Computed values

DFT (r2SCAN) run on Ti2SiC in P63/mmc, dilute Te solute finished: heat of solution of Te on C's site = 5.25 eV, heat of solution of Te on C's site at saturation = 5.97 eV, change of volume by one atom of Te on C's site = 23.0 Å³
DFT (r2SCAN) run on Ti2V2C3 in C2/m, dilute Te solute finished: heat of solution of Te on C's site = 5.93 eV, heat of solution of Te on C's site at saturation = 6.94 eV, change of volume by one atom of Te on C's site = 16.7 Å³
DFT (r2SCAN) run on monoclinic Ti2V3C4 in C2/m, isolated Te impurity finished: heat of solution of Te on C's site = 5.99 eV, heat of solution of Te on C's site at saturation = 6.83 eV, change of volume by one atom of Te on C's site = 21.3 Å³